Simulation summary

crystal	space group	system	functional	result
MnAgIn₂Te₄	I4̄2m, tetragonal	substitutional rhenium impurity at the manganese site, sublattice concentration 1/4	HSE06 hybrid DFT	net spin moment of the cell 15.01 μB; largest spin moment on one atom 4.601 μB
RbNa₂H₃	Immm, orthorhombic	-	N12-SX	computed smallest direct gap 4.165 eV
MgSc₄In₃	Pmma, orthorhombic	-	GGA-PBEsol	density of states within about 0.4 eV of the Fermi level 0.832 states/eV per atom
RuAl₂	Fddd, orthorhombic	-	PBEsol+DMFT	largest lasting moment of a d shell in the paramagnet 0.007 μB; largest instantaneous moment of a d shell 1.405 μB